Calculated properties

Q: What does DFT-PBEsol give for the (010) surface of Zn5SSe2Te2 (space group Cm) (4.1 Å film)?
A: The EA is 3.14 eV.

Q: What does MACE-MPA-0 (machine-learned potential) give for rhombohedral Pb2Ta15O32 (space group R-3)?
A: The enthalpy of formation is -2.73 eV/atom.